La2Co2O3Se2 in I4/mmm | r²SCAN | calculated density: 6.54 g/cc | ΔE vs. competing phases: 43 meV atom⁻¹ | energy of cohesion: 5.61 eV atom⁻¹